First-principles data

| Crystal | Symmetry | System | Method | Adsorption energy of CO by a learned potential, on a structure that it relaxed and DFT didn't [eV] |
|---|---|---|---|---|
| Cu1 O1 Se1 Y1 | R-3m | (10-14) surface plane | learned potential, on a structure that it relaxed and DFT didn't | -0.42 |